First-principles data

We ran r²SCAN+D3(BJ) on SiGeN<sub>2</sub> [Pmn2<sub>1</sub>, no. 31] and found that its average high-frequency dielectric constant is 5.208 and its directionally averaged long-wavelength refractive index is 2.282.
When LiAlSnS<sub>4</sub> [I-4, no. 82] is calculated with SevenNet-l3i5 (machine-learned potential), the bulk elastic modulus is 25 GPa.
When Ti<sub>2</sub>Ag [I4/mmm, no. 139] (uniaxial [100] strain of +2%, laterally clamped) is calculated with GAM, the mean density of states in a window of roughly ±0.2 eV centred on E<sub>F</sub> is 0.754 states/eV per atom, the mean Fermi speed is 3.026 10⁵ m/s, the strain energy is 2.320 meV/atom and the longitudinal stress in uniaxial tension (+) or compression (−) is 3.700 GPa.
We ran r2SCAN on Zn<sub>3</sub>MoO<sub>6</sub> [R3, no. 146] (+2% (0001) biaxial strain, out-of-plane dimension fixed) and found that its nearest-neighbor distance averaged over all atoms is 1.890 Å, its shortest center-to-vertex distance in the Mo coordination polyhedron is 1.794 Å and its longest Mo bond length in the first coordination shell is 1.794 Å.
We ran rVV10 on MgFePt2 [P4/mmm] (remark: without LO-TO splitting) and found that its maximum zone-center phonon frequency (no LO-TO splitting) is 291 cm-1.
We ran PET-OMAD-S (machine-learned potential) on ScAgSe<sub>2</sub> [P-42<sub>1</sub>m, no. 113] and found that its ΔH<sub>f</sub> is -1.09 eV per atom.
When V5Mo [P-3m1] is calculated with optB88-vdW, the mean density of states in a window of roughly ±0.2 eV centred on E<sub>F</sub> is 1.500 states/eV per atom.
We ran HSE06 on HfSi<sub>2</sub>C<sub>3</sub> [P3m1, no. 156] and found that its average electron effective mass is 2.08 m0.